Crystal & System & Method & Remark & net charge on W from ground-state IAO population analysis [e] \\
\hline
all-amorphous SiO$_{2}$-on-InGaZnO$_{4}$ stack & added W atom (bonded to 6 O at 1.82 to 2.49 Å; 6.0 Å into the amorphous InGaZnO4 from the interface) at W on Ga's site with added H (charge +3; spin moment 1 μB; 6.8 Å into the amorphous InGaZnO4 from the interface) in a stack & HSE06 & one small model of the interface; includes a wider rearrangement of the stack; an unsure alignment & 1.82 \\